First-principles data

- CeYCu4In2 [P4/mmm, no. 123]: MACE-MPA-0 (machine-learned potential) arithmetic mean of the Voigt and Reuss shear moduli 38.91 GPa, Hill-averaged Young's modulus 101.4 GPa, elastic stiffness coefficient c11 140.5 GPa, elastic stiffness coefficient c12 55.34 GPa, elastic stiffness coefficient c13 62.76 GPa, elastic stiffness coefficient c33 127.0 GPa
- Ba2ZrPbO6 [P4/mmm]: PBEsol arithmetic mean of the Voigt and Reuss shear moduli 81.98 GPa, Hill-averaged Young's modulus 206.2 GPa, elastic stiffness coefficient c11 276.8 GPa, elastic stiffness coefficient c12 74.24 GPa, elastic stiffness coefficient c13 75.11 GPa
- fluorite-type CoSi2 [Fm-3m]: SevenNet-0 (machine-learned potential) arithmetic mean of the Voigt and Reuss shear moduli 12.65 GPa, Hill-averaged Young's modulus 36.91 GPa, elastic stiffness coefficient c11 160.4 GPa, elastic stiffness coefficient c12 148.2 GPa, elastic stiffness coefficient c44 20.49 GPa, VRH Poisson's ratio 0.460 [observed: Young's modulus 160 GPa, C11 225 GPa (single crystal, 298 K, ultrasonic), C12 138 GPa (single crystal, 298 K, ultrasonic), C44 84 GPa (single crystal, 298 K, ultrasonic)]
- CsHP2MoO9 [P21/c, no. 14]: r2SCAN arithmetic mean of the Voigt and Reuss shear moduli 11.32 GPa, Hill-averaged Young's modulus 28.79 GPa, VRH Poisson's ratio 0.271, v_L (polycrystal) 3.299 km/s, transverse wave speed c_T in a polycrystalline solid 1.849 km/s
- NiAs-type magnesium sulphide: PBEsol arithmetic mean of the Voigt and Reuss shear moduli 46.38 GPa, Hill-averaged Young's modulus 116.2 GPa, total energy with respect to the P63mc structure -49.88 meV per atom, VRH Poisson's ratio 0.253, v_L (polycrystal) 7.227 km/s
- Mg2Zn3Se4Te [Imm2]: MACE-MPA-0 (machine-learned potential) arithmetic mean of the Voigt and Reuss shear moduli 19.91 GPa, Hill-averaged Young's modulus 52.55 GPa, VRH Poisson's ratio 0.320, v_L (polycrystal) 4.159 km/s, transverse wave speed c_T in a polycrystalline solid 2.140 km/s, Debye temperature Θ_D from the average sound velocity 239.9 K
- Zr5Fe [C2/m, no. 12]: EAM (force field) arithmetic mean of the Voigt and Reuss shear moduli 30.90 GPa, Hill-averaged Young's modulus 84.71 GPa, VRH Poisson's ratio 0.371, v_L (polycrystal) 4.665 km/s, transverse wave speed c_T in a polycrystalline solid 2.115 km/s, Debye temperature Θ_D from the average sound velocity 259.3 K
- WAs [P4/nmm, no. 129]: MACE-MPA-0 (machine-learned potential) arithmetic mean of the Voigt and Reuss shear moduli 117.6 GPa, Hill-averaged Young's modulus 300.2 GPa, elastic stiffness coefficient c11 323.1 GPa, elastic stiffness coefficient c12 163.9 GPa, elastic stiffness coefficient c13 174.9 GPa, elastic stiffness coefficient c33 337.9 GPa
- CuAuNiSn2 [P3m1, no. 156]: PET-OMat-S (machine-learned potential) arithmetic mean of the Voigt and Reuss shear moduli 33.05 GPa, Hill-averaged Young's modulus 89.41 GPa, elastic stiffness coefficient c11 145.5 GPa, elastic stiffness coefficient c12 90.78 GPa, elastic stiffness coefficient c13 64.04 GPa, elastic stiffness coefficient c33 182.6 GPa
- Rh5Cu3 [Cmmm, no. 65], using the Pt5Cu3 cell parameters: MACE-MPA-0 (machine-learned potential) arithmetic mean of the Voigt and Reuss shear moduli 63.39 GPa, Hill-averaged Young's modulus 164.1 GPa, VRH Poisson's ratio 0.294, v_L (polycrystal) 4.613 km/s, transverse wave speed c_T in a polycrystalline solid 2.490 km/s, Debye temperature Θ_D from the average sound velocity 340.8 K
- YCuO3 [Pm-3m]: SevenNet-0 (machine-learned potential) arithmetic mean of the Voigt and Reuss shear moduli 81.86 GPa, Hill-averaged Young's modulus 214.5 GPa, elastic stiffness coefficient c11 330.2 GPa, elastic stiffness coefficient c12 117.7 GPa, elastic stiffness coefficient c44 68.69 GPa, VRH Poisson's ratio 0.310
- In2Ga4AlSb7 [R3m]: PET-MAD-S 1.6 (machine-learned potential) arithmetic mean of the Voigt and Reuss shear moduli 24.84 GPa, Hill-averaged Young's modulus 63.14 GPa, elastic stiffness coefficient c11 83.00 GPa, elastic stiffness coefficient c12 28.47 GPa, elastic stiffness coefficient c13 24.42 GPa, elastic stiffness coefficient c33 92.54 GPa
- Gd2HgPtAl8Ge4 [C2/m, no. 12]: SevenNet-l3i5 (machine-learned potential) arithmetic mean of the Voigt and Reuss shear moduli 19.27 GPa, Hill-averaged Young's modulus 53.59 GPa, VRH Poisson's ratio 0.391, v_L (polycrystal) 4.172 km/s, transverse wave speed c_T in a polycrystalline solid 1.766 km/s, Debye temperature Θ_D from the average sound velocity 217.4 K
- Nb2Ti4Ta3 [P-3m1, no. 164]: SevenNet-l3i5 (machine-learned potential) arithmetic mean of the Voigt and Reuss shear moduli 13.30 GPa, Hill-averaged Young's modulus 38.70 GPa, elastic stiffness coefficient c11 155.2 GPa, elastic stiffness coefficient c12 129.1 GPa, elastic stiffness coefficient c13 143.3 GPa, elastic stiffness coefficient c33 165.1 GPa
- Ti6C3N2 [C2/m, no. 12]: SevenNet-l3i5 (machine-learned potential) arithmetic mean of the Voigt and Reuss shear moduli 138.1 GPa, Hill-averaged Young's modulus 342.5 GPa, VRH Poisson's ratio 0.240, v_L (polycrystal) 9.113 km/s, transverse wave speed c_T in a polycrystalline solid 5.330 km/s, Debye temperature Θ_D from the average sound velocity 793.5 K
- AgIn3P2Te2 [P-4m2, no. 115]: SevenNet-l3i5 (machine-learned potential) arithmetic mean of the Voigt and Reuss shear moduli 18.61 GPa, Hill-averaged Young's modulus 48.81 GPa, elastic stiffness coefficient c11 70.86 GPa, elastic stiffness coefficient c12 24.02 GPa, elastic stiffness coefficient c13 33.10 GPa, elastic stiffness coefficient c33 66.04 GPa